Computed values

At the RPBE level, an interstitial H atom (H(i)) in Ta in Im-3m (remark: not checked against measurements) shows a formation energy relative to that of H's most stable site of 0.00 eV. At the PBEsol on rescaled r²SCAN geometries level, a self-supporting film (orientation (001), thickness 1.18 nm) of NbAs in I41md (non-symmetric slab, 8 layers of atoms, niobium-terminated upper face decorated with ordered nitrogen adatoms at an areal density of 8.3 nm⁻²) (remark: this method missed its lab check on elements' work functions) shows a work function (mean of the top and bottom faces) of 5.86 eV.